* Cu₅Ru₄Co₃ (No. 156): SevenNet-0 (machine-learned potential) formation energy 0.18 eV per atom
* SnCd₂Pb₂S₅ (No. 107), (110) biaxial strain, ε = +1%: GAM V/N 26.9 Å³ per atom
* Al₂GaB₂Sb₅ (No. 160): GGA-PBEsol optical reflectance for 589 nm light 41.98 %, real refractive index (589 nm) 4.465, Im(ñ) at 589 nm 0.960, real refractive index (193 nm) 0.855, Im(ñ) at 193 nm 2.450
* Bi₈O₈Te₃S (No. 123), +4.5% shear deformation between [110] and [001]: HSE theoretical smallest direct gap 1.353 eV